With HISS, we obtain for rhombohedral AgBa2Mg3 [R-3m, no. 166] a density of electronic states g(E) within roughly 0.4 eV on either side of the Fermi level of 0.747 states/eV per atom. With HSE06 hybrid DFT, we obtain for neutral interstitial oxygen (O_i) in tetragonal Si2Ti3 [P4/mbm, no. 127] (30-atom simulation cell) a density of electronic states g(E) within roughly 0.4 eV on either side of the Fermi level of 0.438 states/eV per atom. Calculations on a neutral vacancy on the indium sublattice (VIn) (site 1 of 2) in hexagonal AgIn [P6/mmm, no. 191] (36-atom simulation cell) with r2SCAN meta-GGA yield a density of electronic states g(E) within roughly 0.4 eV on either side of the Fermi level of 0.328 states/eV per atom. With r2SCAN meta-GGA, we obtain for a neutral silicon antisite on the molybdenum site (SiMo) in trigonal C4MoSiW2 [P3m1, no. 156] (32-atom simulation cell) a density of electronic states g(E) within roughly 0.4 eV on either side of the Fermi level of 0.456 states/eV per atom. With HSE06 hybrid DFT, we obtain for nickel on the palladium site (NiPd) in orthorhombic Au5MgPd2 [Pbam, no. 55] (1 out of 8) a density of electronic states g(E) within roughly 0.4 eV on either side of the Fermi level of 0.225 states/eV per atom. Calculations on gold on the copper site (AuCu) (site 4 of 4) in trigonal Ag2AlCu2 [P3m1, no. 156] (doped with 25% gold) with MS-B86bl yield a density of electronic states g(E) within roughly 0.4 eV on either side of the Fermi level of 0.288 states/eV per atom. Calculations on lithium on the iridium site (LiIr) in A15 Cr3Ir (1 out of 8) with r2SCAN meta-GGA yield a density of electronic states g(E) within roughly 0.4 eV on either side of the Fermi level of 1.170 states/eV per atom. With SOGGA, we obtain for a neutral zirconium antisite on the tin site (ZrSn) in hexagonal RuSn2Zr6 [P-62m, no. 189] (27-atom simulation cell) a density of electronic states g(E) within roughly 0.4 eV on either side of the Fermi level of 1.059 states/eV per atom. With rVV10, we obtain for phosphorus on the selenium site (PSe) (site 3 of 5) in trigonal NbSe5Te3W3 [P3m1, no. 156] (1 out of 15) a density of electronic states g(E) within roughly 0.4 eV on either side of the Fermi level of 0.392 states/eV per atom. With r2SCAN meta-GGA, we obtain for hexagonal Fe3In [P63/mmc, no. 194] a density of electronic states g(E) within roughly 0.4 eV on either side of the Fermi level of 0.586 states/eV per atom, a spin polarization near the Fermi level of -43.84 % and a largest on-site spin moment of 2.725 Bohr magnetons. With r2SCAN meta-GGA, we obtain for an orthorhombic RuSb(010) slab [Pnma, no. 62] (5.7 Å thin film) a density of electronic states g(E) within roughly 0.4 eV on either side of the Fermi level of 1.086 states/eV per atom. Calculations on Co substituting for Ni in MgNi2 [Fd-3m] (1 in 16) with TM yield a density of electronic states g(E) within roughly 0.4 eV on either side of the Fermi level of 0.914 states/eV per atom, a spin polarization near the Fermi level of -9.00 % and a largest on-site spin moment of 1.312 Bohr magnetons. With HSE06 hybrid DFT, we obtain for Zn substituting for Au (6-fold site) in YPdAu4 [R3m] (1 in 16) a density of electronic states g(E) within roughly 0.4 eV on either side of the Fermi level of 0.363 states/eV per atom. Calculations on neutral interstitial boron (B_i) in monoclinic Ag2Al2Zn3 [C2/m, no. 12] (28-atom simulation cell) with DFT-LDA yield a density of electronic states g(E) within roughly 0.4 eV on either side of the Fermi level of 0.314 states/eV per atom. With DFT (PBEsol), we obtain for hafnium on the titanium site (HfTi) in AlC3Cr2Ti2 MAX phase (doped with 8.33% hafnium) a density of electronic states g(E) within roughly 0.4 eV on either side of the Fermi level of 0.560 states/eV per atom, a spin polarization near the Fermi level of 19.33 %, a total spin magnetic moment of the cell of 10.86 Bohr magnetons and a largest on-site spin moment of 0.820 Bohr magnetons. Calculations on V substituting for Pt in CuPtF6 [R-3] (1 in 4) with WC yield a density of electronic states g(E) within roughly 0.4 eV on either side of the Fermi level of 0.343 states/eV per atom, a spin polarization near the Fermi level of -79.89 %, a total spin magnetic moment of the cell of 3 Bohr magnetons and a largest on-site spin moment of 0.591 Bohr magnetons. With r2SCAN+rVV10, we obtain for Co3NiCu4 [Amm2] a density of electronic states g(E) within roughly 0.4 eV on either side of the Fermi level of 0.716 states/eV per atom, a spin polarization near the Fermi level of -60.79 % and a largest on-site spin moment of 1.960 Bohr magnetons. With DFT-LDA, we obtain for a neutral vacancy on the scandium sublattice (VSc) (site 1 of 4) in orthorhombic ordered Sc3.5Ga1.5N [Cmmm, no. 65] (24-atom simulation cell) a density of electronic states g(E) within roughly 0.4 eV on either side of the Fermi level of 0.581 states/eV per atom. With HSE06 hybrid DFT, we obtain for a neutral vacancy on the aluminum sublattice (VAl) (site 1 of 3) in tetragonal Al4Au3SnY2 [P-4m2, no. 115] (40-atom simulation cell) a density of electronic states g(E) within roughly 0.4 eV on either side of the Fermi level of 0.314 states/eV per atom. Calculations on a neutral vacancy on the silicon sublattice (VSi) in a sheet of AsSiTe2Ti2 (24-atom simulation cell) with HISS yield a density of electronic states g(E) within roughly 0.4 eV on either side of the Fermi level of 0.360 states/eV per atom. Calculations on tellurium on the phosphorus site (TeP) in rock-salt indium monophosphide [Fm-3m, no. 225] (1 out of 27) with DFT (PBEsol) (remark: doubtful) yield a density of electronic states g(E) within roughly 0.4 eV on either side of the Fermi level of 0.401 states/eV per atom. With vdW-DF3-opt2, we obtain for neutral interstitial carbon (C_i) in trigonal Al3GeIrSnY3 [P3, no. 143] (27-atom simulation cell) a density of electronic states g(E) within roughly 0.4 eV on either side of the Fermi level of 0.354 states/eV per atom. Calculations on a neutral manganese antisite on the zinc site (MnZn) in cubic Mn4TaZn [F-43m, no. 216] (24-atom simulation cell) with DFT (PBEsol) (remark: doubtful) yield a density of electronic states g(E) within roughly 0.4 eV on either side of the Fermi level of 1.186 states/eV per atom, a spin polarization near the Fermi level of 2.93 %, a total spin magnetic moment of the cell of 3.713 Bohr magnetons and a largest on-site spin moment of 2.744 Bohr magnetons. With DFT (PBEsol), we obtain for orthorhombic Ir5V [Amm2, no. 38] a density of electronic states g(E) within roughly 0.4 eV on either side of the Fermi level of 0.862 states/eV per atom.